Simulation summary

NaCoPaO4 in Imma by r²SCAN+U shifted to the HSE06 gap → real part of the refractive index for E ∥ a at 589 nm 1.84, refractive index n along [010] at λ = 589 nm 2.00, RI at 589 nm (along c) 1.98
Ba5AuZn4 in P4/mmm by DFT (r2SCAN) → resistivity–mean free path product along the worst axis 20.9 ×10⁻¹⁶ Ω m²
CaMgAl3 in I-4m2, #119 by DFT (r2SCAN) → modulus of rigidity (G) 40.9 GPa, E 98.1 GPa, Poisson coefficient 0.20, ρ 2.17 g/cc, bulk modulus B 54.1 GPa, universal elastic anisotropy (A_U) 0.17
CaRuGe3 in I4mm by DFT (r2SCAN) → free-carrier plasma frequency 4.12 eV, RMS Fermi velocity 4.98 ×10⁵ m/s, ρλ 15.4 ×10⁻¹⁶ Ω m², smallest principal plasma frequency 3.90 eV, maximum plasma frequency 4.23 eV, ρλ along the most favorable axis 14.6 ×10⁻¹⁶ Ω m²